Calculated properties

r2SCAN meta-GGA predicts that Bi3K2Mg4Rb2Sb [I4mm, No. 107] has a bulk modulus of 22 GPa.
PET-OMat-S (machine-learned potential) gives SrPt2InSb [P21/m] a bulk modulus of 82 GPa.
r2SCAN meta-GGA gives Al3O2Sc9 [P-3m1, No. 164] a bulk modulus of 91 GPa.
DFT (PBEsol) gives Al5HfRh6 [Cmmm, No. 65] a bulk modulus of 208 GPa.
MEAM (force field) predicts that Mn2Co [I41/amd] (remark: not the ground state) has a bulk modulus of 161 GPa.
HSE06 hybrid DFT predicts that AlBa2OSr [P4/mmm, No. 123] has a bulk modulus of 35 GPa.
DFT (PBEsol) predicts that AlPtSc [Pnma, No. 62] has a bulk modulus of 134 GPa.
PET-OMAD-S (machine-learned potential) predicts that Ti4SiN2 [Cmcm] has a bulk modulus of 190 GPa.